r²SCAN+rVV10 run on single oxygen vacancy near the interface between (100)-oriented orthorhombic HfO2 and the amorphous SiO2 beneath it, 5.8 Å into the orthorhombic HfO2 from interface 1, total charge 0, reaction: among the atoms of the O vacancy + H2, a step that breaks Hf-H and forms Hf-H and Hf-H (remark: one path at one site in one model; not checked against measurements) finished: energy of the final state relative to the neutral site alone and H2 in the gas = -1.44 eV